First-principles data

According to GGA-PBEsol, a (101)-oriented Gd2CoAl4Ge2 surface in I4/mmm (8.0-Å-thick slab) has a mean nearest-neighbour distance of 2.571 Å, a distance between the top and bottom atomic planes of the slab of 7.161 Å and a smallest interatomic separation of 2.331 Å.
At the HSE level, a (11-20)-oriented Li2MgZnN2 surface in R3m (3.5-Å-thick slab) shows a mean nearest-neighbour distance of 1.990 Å, a distance between the top and bottom atomic planes of the slab of 3.621 Å and a smallest interatomic separation of 1.919 Å.
According to r²SCAN, the (010) surface of Sc6Sb5Te in C2/m (18.5 Å film) has a mean nearest-neighbour distance of 2.891 Å, a distance between the top and bottom atomic planes of the slab of 16.99 Å and a smallest interatomic separation of 2.798 Å.
According to GGA-PBEsol, the (10-10) surface of UNi2 in P63/mmc (12.6 Å film) has a mean nearest-neighbour distance of 2.518 Å, a distance between the top and bottom atomic planes of the slab of 11.16 Å and a smallest interatomic separation of 2.369 Å.
According to HSE, a (010)-oriented Ga2Al2NP3 surface in Cm (5.5-Å-thick slab) has a mean nearest-neighbour distance of 2.099 Å, a distance between the top and bottom atomic planes of the slab of 4.322 Å and a smallest interatomic separation of 1.799 Å.
At the r²SCAN level, a (100)-oriented CoAl3 surface in P42/mnm (9.3-Å-thick slab) shows a mean nearest-neighbour distance of 2.354 Å, a distance between the top and bottom atomic planes of the slab of 7.820 Å and a smallest interatomic separation of 2.294 Å.
According to GGA-PBEsol, a (001)-oriented Fe2Pt2Ni5 surface in C2/m (6.2-Å-thick slab) has a mean nearest-neighbour distance of 2.445 Å, a distance between the top and bottom atomic planes of the slab of 4.105 Å and a smallest interatomic separation of 2.404 Å.
At the r²SCAN level, a (10-10)-oriented CoAl5 surface in P-3m1 (9.7-Å-thick slab) shows a mean nearest-neighbour distance of 2.576 Å, a distance between the top and bottom atomic planes of the slab of 9.454 Å and a smallest interatomic separation of 2.362 Å.
At the GGA-PBEsol level, a (101)-oriented Fe8Si surface in I4/mmm (9.3-Å-thick slab) shows a mean nearest-neighbour distance of 2.379 Å, a distance between the top and bottom atomic planes of the slab of 8.914 Å and a smallest interatomic separation of 2.350 Å.
At the r²SCAN level, a (010)-oriented PtNi2Ag3O6 surface in C2/m (9.0-Å-thick slab) shows a mean nearest-neighbour distance of 1.975 Å, a distance between the top and bottom atomic planes of the slab of 7.434 Å and a smallest interatomic separation of 1.906 Å.
At the HSE level, the (11-20) surface of Y2CF2 in P-3m1 (9.1 Å film) shows a mean nearest-neighbour distance of 2.313 Å, a distance between the top and bottom atomic planes of the slab of 7.399 Å and a smallest interatomic separation of 2.216 Å.
At the GGA-PBEsol level, a (11-20) film of Mg2InN (roughly 8 angstroms thick, using the ordered phase's crystallographic axes, outermost indium atoms replaced by aluminum) shows a mean nearest-neighbour distance of 2.237 Å, a vertical distance between the top and bottom atoms of 6.270 Å and a dNN between a substituted site and the rest of the film of 2.779 Å.
According to GGA-PBEsol, a (10-10) film of CaHgSn (ca. 8 Å thick, outermost mercury exchanged for silver) has a mean nearest-neighbour distance of 2.877 Å, a vertical distance between the top and bottom atoms of 7.134 Å and a dNN between a substituted site and the rest of the film of 2.728 Å.
At the r²SCAN level, a (001)-oriented Sr8Ag surface in I4/mmm (6.6-Å-thick slab) shows a mean nearest-neighbour distance of 3.740 Å, a distance between the top and bottom atomic planes of the slab of 5.349 Å and a smallest interatomic separation of 2.782 Å.
At the r²SCAN level, a (010)-oriented WCoPt surface in Imm2 (9.2-Å-thick slab) shows a mean nearest-neighbour distance of 2.597 Å, a distance between the top and bottom atomic planes of the slab of 7.499 Å and a smallest interatomic separation of 2.502 Å.
At the r²SCAN level, the (001) surface of FeSi2 in P4/mmm (10.2 Å film) shows a mean nearest-neighbour distance of 2.359 Å, a distance between the top and bottom atomic planes of the slab of 8.146 Å and a smallest interatomic separation of 2.308 Å.
At the HSE level, a (11-20)-oriented Mg2Zn3Se2Te3 surface in R3m (8.5-Å-thick slab) shows a mean nearest-neighbour distance of 2.551 Å, a distance between the top and bottom atomic planes of the slab of 7.381 Å and a smallest interatomic separation of 2.420 Å.
At the GGA-PBEsol level, the (10-10) surface of IrNi5 in P-62m (3.8 Å film) shows a mean nearest-neighbour distance of 2.347 Å, a distance between the top and bottom atomic planes of the slab of 2.304 Å and a smallest interatomic separation of 2.291 Å.
At the r²SCAN level, a (100)-oriented marcasite-type OsTe2 surface (15.8-Å-thick slab) shows a mean nearest-neighbour distance of 2.600 Å, a distance between the top and bottom atomic planes of the slab of 15.62 Å and a smallest interatomic separation of 2.509 Å.
At the GGA-PBEsol level, a (0001) film of TaNb2Co9 (about 12 Å thick (on the ordered crystal's own axes), with Al for the outermost Co) shows a mean nearest-neighbour distance of 2.459 Å, a vertical distance between the top and bottom atoms of 11.13 Å and a dNN between a substituted site and the rest of the film of 2.612 Å.
According to r²SCAN, a (11-20)-oriented InAlNSb surface in P3m1 (7.8-Å-thick slab) has a mean nearest-neighbour distance of 2.100 Å, a distance between the top and bottom atomic planes of the slab of 7.381 Å and a smallest interatomic separation of 1.787 Å.
According to GGA-PBEsol, a (100) film of WPt2Ni (~10 Å thick ({110} of the parent tetragonal lattice), outermost Ni replaced by Co) has a mean nearest-neighbour distance of 2.596 Å, a vertical distance between the top and bottom atoms of 7.594 Å and a dNN between a substituted site and the rest of the film of 2.469 Å.
At the r²SCAN level, the (11-20) surface of Sc4Ir3Ag in R-3m (11.4 Å film) shows a mean nearest-neighbour distance of 2.718 Å, a distance between the top and bottom atomic planes of the slab of 9.413 Å and a smallest interatomic separation of 2.571 Å.
At the r²SCAN level, a (001)-oriented LaRuSn surface in C2/m (5.0-Å-thick slab) shows a mean nearest-neighbour distance of 2.466 Å, a distance between the top and bottom atomic planes of the slab of 3.023 Å and a smallest interatomic separation of 2.338 Å.
According to r²SCAN, a (001)-oriented Ag2CuIn4 surface in C2/m (16.2-Å-thick slab) has a mean nearest-neighbour distance of 2.683 Å, a distance between the top and bottom atomic planes of the slab of 14.13 Å and a smallest interatomic separation of 2.651 Å.
At the r²SCAN level, the (11-20) surface of La3Pd2Ag in R-3c (7.7 Å film) shows a mean nearest-neighbour distance of 2.882 Å and a smallest interatomic separation of 2.799 Å.
At the r2SCAN+D3(BJ) level, a sheet of MoReS4 in C2/m (2 layers) shows a mean nearest-neighbour distance of 2.352 Å, a vertical distance between the top and bottom atoms of 9.516 Å and a mean layer spacing of 6.085 Å.
At the GGA-PBEsol level, the (110) surface of Rh2CoAl3 in P4/mmm (8.3 Å film) shows a mean nearest-neighbour distance of 2.475 Å, a distance between the top and bottom atomic planes of the slab of 6.417 Å and a smallest interatomic separation of 2.372 Å.
At the r²SCAN level, the (11-20) surface of Pd3Ni4 in R3m (3.9 Å film) shows a mean nearest-neighbour distance of 2.406 Å, a distance between the top and bottom atomic planes of the slab of 2.737 Å and a smallest interatomic separation of 2.223 Å.
According to HSE, a (010)-oriented Ag2CdGeSe3Te surface in Cm (8.4-Å-thick slab) has a mean nearest-neighbour distance of 2.485 Å, a distance between the top and bottom atomic planes of the slab of 8.310 Å and a smallest interatomic separation of 2.296 Å.
According to r²SCAN, a (010)-oriented CoAl2Si2 surface in C2/m (3.7-Å-thick slab) has a mean nearest-neighbour distance of 2.330 Å, a distance between the top and bottom atomic planes of the slab of 2.985 Å and a smallest interatomic separation of 2.253 Å.
At the GGA-PBEsol level, a (11-20) film of Ni2CuIn2 (roughly 8 angstroms thick, using the ordered phase's crystallographic axes, outermost indium atoms replaced by silver) shows a mean nearest-neighbour distance of 2.474 Å, a vertical distance between the top and bottom atoms of 6.897 Å and a dNN between a substituted site and the rest of the film of 2.485 Å.